Simulation summary

cation–anion codoped Pca2₁ ZrO2 (La on 6.25% of cation sites, F on 3.12% of anion sites), 0 GPa, one Zr30La2O62F2 quasirandom supercell, lowest of the unconstrained ferroelectric switching paths found, 32 formula units by DFT (PBEsol) (remark: not checked against measurements; its saddle is one of uniform reversal) => energy barrier for polarization reversal 33.4 meV per formula unit
rhodium aluminide (RhAl) [#221], Sn impurity, rich limits from the elemental reference phases or the onset of spontaneous vacancy formation, neglecting secondary compound phases by r2SCAN meta-GGA (remark: this method missed its lab check; may not be converged with the cell's size; this route is in doubt) => activation energy for Rh-vacancy-mediated diffusion at equilibrium under Rh-rich conditions, referenced to the most stable site 9.59 eV, Al-rich equilibrium activation enthalpy of diffusion via V_Rh, with its most stable site as the zero of energy 4.24 eV
non-crystalline SiO2 with 4.1 surface OH per nm², reaction O-H* + O-Fe(iPr-amd)* → (O)2Fe* + HiPr-amd (later ligand exchange; following O-H* + Fe(iPr-amd)2 → O-Fe(iPr-amd)* + HiPr-amd; the grafted Fe is bonded to one O of the surface; iPr-amd = N,N'-diisopropylacetamidinato), 1.45 nm² surface cell by transition-state theory on r²SCAN+rVV10 (remark: this method missed its lab check on barriers; a lower path may exist; may be largely strain; one patch of a glass that a learned potential made; the products lie above the transition state) => log k (base 10, s⁻¹), 100 °C 10.3, log k (base 10, s⁻¹), 200 °C 10.8, log k (base 10, s⁻¹), 300 °C 11.1, log k (base 10, s⁻¹), 400 °C 11.4
NbN [P-6m2], Re migration by the vacancy mechanism, on Nb's site, paired with a vacancy of Nb by r2SCAN meta-GGA (remark: this method missed its lab check) => diffusion activation energy at constant vacancy concentration 3.00 eV
hydroxylated α-Al2O3(0001), with 15.3 bridging OH per nm², Cl atom (in Cl2Ti; bonded to Ti; accepting an H bond from O; one of 2 alike) of the adsorbed product of the step O-H* + O-TiCl3* → (O)2TiCl2* + HCl (earlier: TiCl4 binds at O-H and loses Cl as HCl), coverage 0.73 per nm² by r²SCAN ΔSCF on r²SCAN+rVV10 geometries (remark: not checked against measurements; the product may have lower forms) => Cl 2p3/2 core-level shift (CLS) from the line of Cl bound to Ti in gas-phase TiCl4 -3.71 eV, initial-state contribution to the Cl 2p3/2 core-level shift relative to Cl bonded to Ti in gas-phase TiCl4 -2.97 eV, screening contribution to the Cl 2p3/2 binding energy shift with respect to Cl bound to Ti in gaseous TiCl4 -0.74 eV
gas-phase abstraction Cu(P(CH3)3)(acac) + OH → Cu(P(CH2)(CH3)2)(acac) + H2O, acac: acetylacetonate by PBE0-D3(BJ)//ωB97X-D3(BJ) (remark: the same calculation in ωB97M-V missed its lab check on activation energies; the saddle lies below the separated products) => Δ‡H at 298 K (doublet PES, referenced to separated reactants) -80.0 kJ/mol
reaction 1/2 [ScI3]2(g) + 5/2 SiH3N(CH3)2(g) → ScSi(s) + 5/2 CH3NCH2(g) + 3/2 SiI2(g) + 5 H2(g) by RPBE//rev-vdW-DF2 (remark: this method missed its lab check, putting depositions too far uphill) => reaction energy without zero-point or thermal corrections 6.13 eV, reaction free energy at 200 °C with each gas at 1 bar 1.79 eV, reaction free energy at 300 °C with each gas at 1 bar 1.03 eV, reaction free energy at 400 °C with each gas at 1 bar 0.25 eV
amorphous multicomponent oxide with In, Ga and Zn cations in a mole ratio of 1:2:1, 18 In atoms, defect-free quenched configuration #8 by r²SCAN with semicore states (remark: such values missed their lab check, which had only other elements; a learned potential made the glass) => mean absolute ¹¹⁵In quadrupolar coupling constant C_Q over all sites 237 MHz, mean abs(C_Q) of ¹¹⁵In (7 sites, In–O CN = 5) 287 MHz, mean abs(C_Q) of ¹¹⁵In (11 sites, In–O CN = 6) 204 MHz
Cr at the Σ9 (114)[1-10] symmetric tilt grain boundary in bcc Mo, one solute atom per 0.84 nm² by DFT (PBEsol) (remark: the same calculation in r2SCAN missed its lab check) => solute binding energy at the most stable site relative to a substitutional site in bulk Mo, negative if bound -0.74 eV
As-vacancy defect near the interface of pseudomorphically strained In0.5Al0.5As on In0.5Ga0.5As(001), at a depth of 9.5 Å in the In0.5Ga0.5As from interface 2, with 2 Ga + 2 In as nearest neighbors by TASK (remark: one site in one model; not converged with the cell's size; the same calculation in HSE06 missed its lab check) => spacing of the (q/q−1) and (q+1/q) charge transition levels, U_eff = ε(q/q−1) − ε(q+1/q), at q = 0 0.00 eV, spacing of the (q/q−1) and (q+1/q) charge transition levels, U_eff = ε(q/q−1) − ε(q+1/q), at q = -1 0.42 eV
one Fe atom adsorbed on Si(111) with each topmost Si atom capped by a single Cl by r²SCAN+rVV10 => shortest adatom–Si bond length at the saddle point of the hop with the lowest activation energy 2.24 Å, hTS of the easiest hop (zero at the clean surface's outermost atom) -0.98 Å, magnitude of the Hirshfeld atomic spin population N↑ − N↓ of the adatom at the easiest hop's saddle point 2.21 Bohr magnetons
GaAs(110) fully covered with Ga–OH and As–H groups (one adsorbate per top-layer Ga or As), band of the Ga-O stretch of OH bonded to Ga (5 modes per cell) at the reacting site before the step O-H* + MoO2Cl2 → O-MoO2Cl* + HCl, cell area 1.4 nm² by DFT (PBEsol) => intensity-weighted mean harmonic frequency 615 cm-1